Within TASK, LiNbO3-type MgTiO3 [R3c, #161] (+2% uniaxial strain along [11-20]) is found to have a calculated smallest direct gap of 4.479 eV. Measurements on unstrained MgTiO3 (geikielite, R-3) find a band gap of 3.7 eV.